crystal  symmetry  system  functional  remark  result
TiC  P-6m2  -  DFT-PBE  -  D(E) averaged from about 0.2 eV below to about 0.2 eV above E_F 0.202 states/eV per atom; average Fermi velocity 2.604 10⁵ m/s
MgY4ScOs2  R-3m  under 1.5 GPa  DFT-PBEsol  -  D(E) averaged from about 0.2 eV below to about 0.2 eV above E_F 0.829 states/eV per atom
WPBr  P-6m2  under 1 GPa  r²SCAN+rVV10  -  D(E) averaged from about 0.2 eV below to about 0.2 eV above E_F 0.912 states/eV per atom
TiIr2PtSi4  Pm  -  r²SCAN+rVV10  -  D(E) averaged from about 0.2 eV below to about 0.2 eV above E_F 0.443 states/eV per atom
TaP (tantalum monophosphide)  P-6m2  -  DFT (LDA)  -  D(E) averaged from about 0.2 eV below to about 0.2 eV above E_F 0.151 states/eV per atom; average Fermi velocity 4.042 10⁵ m/s
NiPd  R-3m  -  DFT (r2SCAN)  -  D(E) averaged from about 0.2 eV below to about 0.2 eV above E_F 0.534 states/eV per atom; average Fermi velocity 5.140 10⁵ m/s; near-E_F spin polarization -44.65 %; maximum site-projected spin moment 1.068 μB
ordered ZrS1.5Se0.5  P3m1  at the lattice parameters of Mo2S3Se  DFT-PBE  -  D(E) averaged from about 0.2 eV below to about 0.2 eV above E_F 0.546 states/eV per atom
SrNi2Ag3  P6/mmm  under biaxial strain of +1% in the (0001) plane, other dimensions fixed  DFT (LDA)  doubtful  D(E) averaged from about 0.2 eV below to about 0.2 eV above E_F 0.574 states/eV per atom
ordered Sn0.375Ge0.625  Cm  shear strain of +2.25% between the [010] and [100] directions  LAK  -  D(E) averaged from about 0.2 eV below to about 0.2 eV above E_F 0.081 states/eV per atom
ordered Sn0.5Ge0.1Si0.4  R3m  under biaxial strain of +2% in the (11-20) plane, other dimensions fixed  DFT-PBEsol  -  D(E) averaged from about 0.2 eV below to about 0.2 eV above E_F 0.192 states/eV per atom; ΔE vs. the undeformed cell 7.826 meV/atom; average in-plane stress (tensile positive) 2.244 GPa
dyscrasite (Ag3Sb)  Pmm2  -  DFT (LDA)  -  D(E) averaged from about 0.2 eV below to about 0.2 eV above E_F 0.273 states/eV per atom; average Fermi velocity 9.672 10⁵ m/s
Li4Cd2PbSn  R-3m  -  DFT-PBEsol  -  D(E) averaged from about 0.2 eV below to about 0.2 eV above E_F 0.331 states/eV per atom
HfSiCSn  Pmm2  -  DFT-PBE  -  D(E) averaged from about 0.2 eV below to about 0.2 eV above E_F 0.729 states/eV per atom; average Fermi velocity 3.213 10⁵ m/s
Co2GaSn  P4/mmm  at 6 GPa  DFT-PBE  doubtful: the average over energy may be far from the value at the Fermi level itself, and can even change the other way  D(E) averaged from about 0.2 eV below to about 0.2 eV above E_F 0.433 states/eV per atom; near-E_F spin polarization 21.89 %
FeSi (iron monosilicide)  P213  at the lattice parameters of RuSi  DFT-PBEsol  -  D(E) averaged from about 0.2 eV below to about 0.2 eV above E_F 0.897 states/eV per atom; near-E_F spin polarization -72.05 %; maximum site-projected spin moment 1.149 μB
CuMnSe2  R-3m  -  DFT (LDA)  -  D(E) averaged from about 0.2 eV below to about 0.2 eV above E_F 0.304 states/eV per atom; average Fermi velocity 6.112 10⁵ m/s; near-E_F spin polarization 71.35 %; maximum site-projected spin moment 3.812 μB